r2SCAN+DMFT at 600 K with a fixed double counting run on Co1 V1 in No. 221, double counting: fixed, kelvin: 600, wavelength: 248 finished: paramagnet's gap in DMFT's optics = 0.0 eV
r2SCAN+DMFT at 600 K with a fixed double counting run on Mn2Co3Si in P63/mmc, double counting: fixed, bands: r2scan, kelvin: 600, wavelength: 5000 finished: paramagnet's gap in DMFT's optics = 0.0 eV, reflectance at 5000 nm by DMFT = 85 %, absorption coefficient at 5000 nm by DMFT = 31.3 per μm, weight of the conductivity under 0.5 eV by DMFT, as a share of the bands' = 112 %, solar absorptance of a metal's flat surface by DMFT = 33.2 %, daylight transmittance of a metal's 10 nm film by DMFT = 19 %